With HSEsol, we obtain for Au2SbAsS4 in P1, No. 1 (-1% biaxial strain parallel to (010)) a theoretical Eg (direct) of 2.242 eV.
Calculations on NbAl2 in P2/m, No. 10 with DFT (r2SCAN) yield a theoretical density of 4.932 g/cc, a mean nearest-neighbour (NN) spacing of 2.711 angstrom, a lattice parameter a of 5.013 angstrom, a unit-cell edge length b of 2.850 angstrom, a unit-cell edge length c of 6.938 angstrom and a conventional unit cell angle β of 93.97 degrees.
With DFT (r2SCAN), we obtain for Cu2ZnGeTe3S in Cm (+2.4% uniaxial strain along [010]) a lattice parameter a of 8.231 angstrom, a unit-cell edge length b of 8.502 angstrom, a unit-cell edge length c of 7.024 angstrom, a theoretical density of 5.634 g/cc, a mean nearest-neighbour (NN) spacing of 2.412 angstrom and a minimum first-shell coordination distance d_min of S of 2.280 angstrom.
Calculations on SrAuP in P-6m2 with AM05 yield a Debye temperature from elastic constants of 265.9 K.